{"compound": "beta-SnCsBr3", "system": "with the lattice vectors of CsPbBr3", "method": "r²SCAN", "theoretical band gap [eV]": 0.95}
{"compound": "AuLiTi", "space_group": "I4mm, tetragonal", "system": "with the lattice vectors of TiPdAu", "method": "r²SCAN", "theoretical band gap [eV]": 0.00}
{"compound": "BiIn2IrO8", "space_group": "Cmmm, orthorhombic", "system": "+0.8% isotropic strain within the (001) plane", "method": "HSE06", "theoretical band gap [eV]": 1.39}
{"compound": "Ni2Co2Fe3Mn", "space_group": "Amm2, orthorhombic", "method": "PBEsol", "remark": "doubtful", "theoretical band gap [eV]": 0.00}
{"compound": "SnPb7S6Se2", "space_group": "C2/m, monoclinic", "method": "CAM-B3LYP", "theoretical band gap [eV]": 3.01}
{"compound": "Ca2SrTe3", "space_group": "P-3m1, trigonal", "method": "HSE12s", "theoretical band gap [eV]": 2.36}
{"compound": "Fe2Ca3O4Cl2", "space_group": "I4/mmm, tetragonal", "method": "HSE06", "theoretical band gap [eV]": 0.00}
{"compound": "C4Cl3CoO4Pb", "space_group": "R3, rhombohedral", "system": "with the lattice vectors of C4Cl3CoO4Ge", "method": "HISS", "theoretical band gap [eV]": 4.03}
{"compound": "Ru3MnTi2", "space_group": "P4/mmm, tetragonal", "system": "with the lattice vectors of V2MnRu3", "method": "r²SCAN", "theoretical band gap [eV]": 0.00}
{"compound": "ordered MgSn0.5Si0.5N2", "space_group": "I-42m, tetragonal", "method": "HSE06", "theoretical band gap [eV]": 2.75}
{"compound": "SrNiSeO6", "space_group": "P312", "method": "evGW0@r2SCAN", "theoretical band gap [eV]": 3.36}
{"compound": "MoTi2Ge2Si4", "space_group": "C222, orthorhombic", "method": "HSE06", "theoretical band gap [eV]": 0.00}
{"compound": "ordered YAs0.5Sb0.5", "space_group": "P3m1, trigonal", "method": "HSE06", "theoretical band gap [eV]": 0.00}
{"compound": "ordered Ga0.125Al0.875P0.25As0.75", "space_group": "Pm, monoclinic", "method": "SCAN0", "theoretical band gap [eV]": 2.98}
{"compound": "SnInNi3S2", "space_group": "R-3m, rhombohedral", "method": "r2SCAN+SOC", "theoretical band gap [eV]": 0.00}
{"compound": "Ti5Te4", "space_group": "I4/m, tetragonal", "method": "r2SCAN+rVV10", "theoretical band gap [eV]": 0.00}
{"compound": "HfZr2TiO8", "space_group": "I4/mmm", "method": "HSE06", "theoretical band gap [eV]": 3.22}
{"compound": "cubic PbBaO3", "method": "PBEsol", "theoretical band gap [eV]": 0.00}
{"compound": "PbCo2Mg2", "space_group": "P4/mbm, tetragonal", "method": "r²SCAN", "theoretical band gap [eV]": 0.00}
{"compound": "Zr3Rh2PdAlIn2", "space_group": "Amm2", "method": "BEEF-vdW", "theoretical band gap [eV]": 0.00}
{"compound": "PdS2Br6", "space_group": "P-1, triclinic", "system": "with the lattice vectors of PdSe2Br6", "method": "SCAN+rVV10", "theoretical band gap [eV]": 1.56}
{"compound": "NbTlNa2O4", "space_group": "I-42m, tetragonal", "system": "+1% isotropic strain within the (110) plane", "method": "PBEsol", "theoretical band gap [eV]": 3.35}
{"compound": "LaSeO", "space_group": "Cmce", "method": "HSE06", "theoretical band gap [eV]": 1.42}
{"compound": "Sr2SeI2", "space_group": "P-3m1, trigonal", "method": "PBEsol+D3(BJ)", "theoretical band gap [eV]": 2.74}